{"formula": "rhombohedral MgZrN2", "sg": "No. 166", "case": "Al_Mg, 1/7 substitution", "xc": "DFT-PBE", "energy of substitution [eV]": 0.5}
{"formula": "stishovite (SiO2)", "sg": "No. 136", "case": "Ag_Si, 1/8 substitution", "xc": "MACE-MPA-0 (machine-learned potential)", "energy of substitution [eV]": 10.3}
{"formula": "orthorhombic MoRuAl4", "sg": "No. 65", "case": "Pb_Al (next to 9 Al, 2 Mo and 3 Ru), 1/24 substitution", "xc": "MACE-MPA-0 (machine-learned potential)", "energy of substitution [eV]": 2.3}
{"formula": "Mg2SSe", "sg": "P-4m2", "case": "Cl substituting for Se, 1 in 8", "xc": "DFT-PBEsol", "energy of substitution [eV]": 1.0}
{"formula": "rhombohedral Mg5Ge", "sg": "No. 155", "case": "Cd_Mg (next to 3 Ge and 9 Mg), 1/20 substitution", "xc": "PET-OMAD-S (machine-learned potential)", "energy of substitution [eV]": -0.1}
{"formula": "rhombohedral TaWMoN3", "sg": "No. 146", "case": "Bi_W, biaxial ε∥ = +0.75% on (0001), doping level 1/4", "xc": "DFT-PBEsol", "remark": "doubtful: it includes the strain energy of another functional's geometry", "energy of substitution [eV]": 4.3}
{"formula": "trigonal Ga4Te2SeS", "sg": "No. 156", "case": "Zn_Ga (site 4 of 4), 1/16 substitution", "xc": "PBE+D3(BJ)", "energy of substitution [eV]": 0.7}
{"formula": "tetragonal TiTaC2", "sg": "No. 123", "case": "Hf_Ti, 1/8 substitution", "xc": "MACE-MPA-0 (machine-learned potential)", "energy of substitution [eV]": -0.1}
{"formula": "rhombohedral BiSbSeTe2", "sg": "No. 160", "case": "Zn_Sb, 1/7 substitution", "xc": "rev-vdW-DF2", "remark": "doubtful", "energy of substitution [eV]": 0.4}
{"formula": "orthorhombic AlB2P3", "sg": "No. 36", "case": "Hg_Al, 1/12 substitution", "xc": "PET-OMat-S (machine-learned potential)", "energy of substitution [eV]": 2.1}
{"formula": "monoclinic HfZrSe3S3", "sg": "No. 6", "case": "P_S (site 3 of 3), 1/12 substitution", "xc": "PBE+D3(BJ)", "remark": "doubtful", "energy of substitution [eV]": 2.4}
{"formula": "trigonal Sc2Ge2Te5", "sg": "No. 164", "case": "In_Ge, 1/8 substitution", "xc": "PET-OMat-S (machine-learned potential)", "remark": "doubtful: it includes the strain energy of another functional's geometry", "energy of substitution [eV]": -0.7}